Calculated properties

LuCo₂Ge₂ in I4/mmm was studied in r2SCAN+rVV10, where its formation energy equals -0.54 eV per atom.
Within Stillinger-Weber (force field), CdZn₄S₄Se in I4̄m2 is found to have an atomic volume of 21.4 Å³/atom.